Simulation summary

Task: estimate the r²SCAN result for lithium mercury scandium oxide (LiHg2ScO4) (No. 12).
Answer: mass density 7.99 g/cm3, ΔE vs. competing phases 58 meV atom⁻¹ and E_coh 4.00 eV per atom

Q: What does r²SCAN+D4 give for Sc3AsO6 (No. 199)?
A: The mass density is 4.17 g/cm3 and the ΔE vs. competing phases is 106 meV atom⁻¹.

Task: estimate the vdW-DF-cx result for Ag2SiF6 (No. 225).
Answer: volume 12.6 Å³ per atom

Q: What does DD-r²SCANH with spin-orbit coupling give for PdGeS3 (No. 12)?
A: The DD-r2SCANH minimum direct gap minus fundamental gap is 0.28 eV.

Q: What does r²SCAN give for Ca2ScAsO6 (I4/m)?
A: The ΔHf is -2.86 eV per atom.

Task: estimate the r²SCAN result for Y3ScS2 (P4mm).
Answer: ΔHf -1.50 eV per atom

Task: estimate the r²SCAN+rVV10 result for KScSeS (R3m).
Answer: magnetic moment 0.00 μ_B/atom

Q: What does isotropic Eliashberg theory in PBEsol give for intermetallic SrSn (No. 63)?
A: The superconducting transition temperature from isotropic Eliashberg theory is 0.0 K.